DFT results

formula & symmetry & case & method & remark & defect formation energy [eV] \\
\hline
BaMg3Ga2 & P-1, #2 & neutral missing Ba atom, 36-atom cell, from the pure elements & SCAN+rVV10 & doubtful: it includes the strain energy of another functional's geometry & 3.46 \\